Computed values

DFT-HSE06 gives In2GaAs3 (space group P3m1) a computed lowest direct bandgap of 0.392 eV.
DFT-r2SCAN gives ordered In₀.₅Ga₀.₅S₀.₂₅Se₀.₇₅ (space group P3m1) a computed lowest direct bandgap of 1.007 eV.
DFT-r2SCAN predicts that YAgSTe (space group Pmm2) (+1% biaxial strain in the (001) plane) has a computed lowest direct bandgap of 0.925 eV.
PBE+SOC predicts that NiAs-type BaO (+0.5% biaxial strain in the (0001) plane) has a computed lowest direct bandgap of 2.481 eV. Measurements on unstrained BaO (NaCl type, Fm-3m) find a smallest direct gap of 3.98 eV (single crystal, 2 K, direct gap at X point).
rSCAN predicts that ordered CuGa₀.₅Al₀.₅O₂ (space group P3̄m1) has a computed lowest direct bandgap of 2.593 eV.
HSE06+D3(BJ)+SOC gives OsAl2 (space group I4/mmm) (+1.6% biaxial strain in the (001) plane, other dimensions held) a computed lowest direct bandgap of 1.826 eV.
GW (G₀W₀@PBE) predicts that HfO2 (space group P42/nmc) (-1% biaxial strain in the (001) plane) has a computed lowest direct bandgap of 6.434 eV. Experimentally, unstrained HfO2 (phase not stated) has a smallest direct gap of 5.9 eV.
DFT-PBE gives ordered Hf₀.₂₅Ti₀.₇₅O₂ (space group Cmmm) (+1.5% uniaxial strain along [010]) a computed lowest direct bandgap of 2.025 eV.
DFT-PBEsol gives BaCaW2O8 (space group I-4) (at 15 GPa) a computed lowest direct bandgap of 4.108 eV.
GFN1-xTB (tight binding) gives ordered Zr₀.₂₅Ti₀.₇₅O₂ (space group Cm) a computed lowest direct bandgap of 2.105 eV.
r²SCAN+rVV10 gives ordered GeSe₀.₇₅Te₀.₂₅ (space group Pm) (-1.2% biaxial strain in the (001) plane) a computed lowest direct bandgap of 0.928 eV.
GW (G₀W₀@PBE) gives BeF2 (space group Fm-3m) a computed lowest direct bandgap of 10.60 eV.